First-principles data

| crystal | case | theory | remark | result |
|---|---|---|---|---|
| α-quartz SiO2(0001) slab carrying 9.7 geminal silanols per nm², onto which 2.8 HCl per nm² were placed | one impact of a neutral 25 eV Ar atom, incident along the normal, on a line that passes 1.88 Å from Cl 2.1 Å above the top and 0.48 Å from H 0.6 Å above the top, slab at 0 K, at the moment of the greatest force on the projectile | r²SCAN molecular dynamics | the total energy wasn't well conserved; one trajectory, not a mean | kinetic energy E_kin of the bombarding particle 10.87 eV |
| HfO2(-111) (monoclinic, fluorinated, 18.3 F/nm²) | one impact of a neutral 50 eV Ne atom, normal incidence, aim point 0.1 Å from the highest-lying Hf, line–atom distances 0.54 Å (F, 1.8 Å above top) and 0.10 Å (Hf, at top), 0 K slab, depth = distance below the highest host atom, negative when above | r²SCAN molecular dynamics | one trajectory, not a mean | E_kin,proj(t = 0.6 fs) 49.99 eV; E_kin,proj(t = 3.6 fs) 49.77 eV; E_kin,proj(t = 6.6 fs) 46.08 eV; E_kin,proj(t = 10 fs) 22.93 eV; E_kin,proj(t = 15.1 fs) 16.03 eV; E_kin,proj(t = 20.7 fs) 15.34 eV |
| Cl/Si(100)-(2×1) (two Cl per dimer, one on each atom) | one impact of a neutral 25 eV He atom, normal incidence, aim point 0.1 Å from the highest-lying Si, line–atom distances 0.75 Å (Cl, 1.9 Å above top) and 0.10 Å (Si, at top), 0 K slab, depth = distance below the highest host atom, negative when above | r²SCAN molecular dynamics | one trajectory, not a mean | E_kin,proj(t = 13.4 fs) 16.99 eV; E_kin,proj(t = 15.9 fs) 9.66 eV; E_kin,proj(t = 26.3 fs) 10.38 eV; E_kin,proj(t = 29.4 fs) 0.61 eV; E_kin,proj(t = 38.7 fs) 9.30 eV; E_kin,proj(t = 49.1 fs) 7.42 eV |